Computed values

r2SCAN predicts that InMgBa (#62) has a formation energy of -0.41 eV/atom.

r2SCAN predicts that HfAgNaF6 (#163) has a mean electron effective mass of 0.66 m_e.